DFT results

Formula	Symmetry	Functional	Result
Br₄InLiMn	P2₁/m	r2SCAN+U+rVV10	E_hull 83 meV/atom; calculated density 4.04 g/cm³
IrMn₂Ti₃	P4/mmm	DFT (r2SCAN)	occupation n_3d per Ti atom 2.9; DOS-weighted average of E − EF over occupied Ti 3d states -2.10 eV; occupation n_3d per Mn atom 6.0; DOS-weighted average of E − EF over occupied Mn 3d states -1.61 eV; occupation n_5d per Ir atom 8.0; DOS-weighted average of E − EF over occupied Ir 5d states -3.75 eV
Fe₄NbZr₅	P4/mmm	DFT (r2SCAN)	elastic constant C11 223 GPa; elastic constant C12 67.2 GPa; elastic constant C13 78.2 GPa; elastic constant C33 197 GPa; elastic constant C44 38.4 GPa; elastic constant C66 36.6 GPa
Ca3Rh4Ge13	Pm-3n	DFT (r2SCAN)	partial DOS of Ca 3d states at EF per eV and Ca atom 0.22; partial DOS of Rh 4d states at EF per eV and Rh atom 0.26; partial DOS of Ge 4s states at EF per eV and Ge atom 0.061; partial DOS of Ge 4p states at EF per eV and Ge atom 0.37
AlCa₂Pt₂Zn	Ibam	DFT (r2SCAN)	width of the hyperbolic region 0.00 eV; avg. Im ε_inter for λ from 800 to 2500 nm 29
CrCu₁₃Ge₃S₁₆ colusite	-	DFT (r2SCAN)	elastic constant C11 115 GPa; elastic constant C12 67.7 GPa; elastic constant C44 48.4 GPa
EuLu2O4	Pnma	hybrid DFT (HSE06)	calculated lowest direct bandgap 2.06 eV
ordered Cs₀.₅Li₀.₅NdSe₂	Cmcm	r2SCAN+rVV10	energy separation between the two highest valence bands 0.00 eV
Ni2HfGeO6	R3	r2SCAN+U	mh (∥ ab) 7.3 m_0; mh* along c 3.4 m_0
PdPt₈Sr₃	R3̄m	DFT (r2SCAN)	shortest Pt–Pt distance 2.68 angstrom; Pd–Pt nearest-neighbor distance 2.76 angstrom; Sr–Pt nearest-neighbor distance 3.15 angstrom
SScSe	P1̄	GW (G₀W₀@r2SCAN)	calculated lowest direct bandgap 2.17 eV; renormalisation factor Z at the valence-band maximum 0.76; quasiparticle weight at the conduction band minimum 0.75; calculated band gap with SOC 2.15 eV; calculated minimum vertical band gap in the presence of SOC 2.16 eV
Zr4AuN2	Cmcm	DFT (r2SCAN)	shear modulus of elasticity 94.5 GPa; modulus of elasticity in tension 242 GPa; Poisson's ratio 0.28; calculated density 8.72 g/cm³; bulk modulus 186 GPa; A^U 0.21
Au₅CuGa₂	Pbam	DFT (r2SCAN)	Au–Ga nearest-neighbor distance 2.56 angstrom; Cu–Au nearest-neighbor distance 2.74 angstrom
Ba₂N₅NbW	Cmc2₁	DFT (r2SCAN)	heat of formation -1.03 eV per atom
Ca₂Cl₈NaY	P2/m	r2SCAN+rVV10	effective hole mass 7° away from the [101̄] direction 4.4 m_0; effective hole mass 4° away from the [101] direction 11 m_0; hole effective mass along [010] 41 m_0
Ge₂TaV₂Zr	P4mm	DFT (r2SCAN)	ωp 3.29 eV; √⟨v_F²⟩ 4.05 ×10⁵ m/s; ρλ 19.7 ×10⁻¹⁶ Ω m²; lowest free-carrier plasma energy 2.71 eV; largest intraband plasma frequency 3.55 eV; ρ0λ along the best axis 17.2 ×10⁻¹⁶ Ω m²